First-principles data

When a surface Hf atom (bonded to 6 O, and to F of the adsorbate; 1.6 Å below the adsorbate-free surface's top heavy atom) beside reacted CF2 (split into CHF (with H from the slab, on O) and F (on Hf)) on OH-terminated m-HfO2(-111) (terminal OH: 2.3 nm⁻², bridging OH: 2.3 nm⁻²) (coverage = 0.76/nm2) is calculated with r2SCAN on r2SCAN+rVV10 geometries (remark: other products may be lower), the Hf Bader charge (ground state) is 2.67 e and the Bader charge of Hf with the core hole (hole charge included) is 2.83 e.
We ran r2SCAN on r2SCAN+rVV10 geometries on a Hf atom (in CHCl2HfO2; bonded to 2 O and 2 Cl, and to 2 O of the surface) of the adsorbed product of the step O-HfCl3* + HCOOH → O-HfCl2(O2CH)* + HCl (earlier: HfCl4 binds at O-H and loses Cl as HCl) on (101)-oriented α-cristobalite SiO2 with a single-silanol surface concentration of 4.9 × 10¹⁴ cm⁻² (coverage = 0.61/nm2) (remark: the product may have lower forms) and found that its Hf Bader charge (ground state) is 2.55 e, its Bader charge of Hf with the core hole (hole charge included) is 2.64 e and its change in adsorbate Bader electron population from the ground state to the core-hole state (overestimates electron transfer) is 0.30.